Compound  Symmetry  System  Method  Remark  Surface energy [J/m2]
Y$_2$Hf$_2$N$_3$  No. 12  (001) face, film 5.5 angstroms in thickness  LDA  doubtful: it includes the strain energy of another functional's geometry  2.22
Cd$_6$SSe$_4$Te  No. 5  (100) face, film 12.9 angstroms in thickness  r²SCAN  -  0.35
Pt$_2$Cu$_3$  No. 84  (110) face, film 8.2 angstroms in thickness  HISS  doubtful: it includes the strain energy of another functional's geometry  1.89
IrGe$_4$  No. 68  (001) face, film 11.4 angstroms in thickness  r²SCAN+SOC  doubtful: it includes the strain energy of another functional's geometry  1.13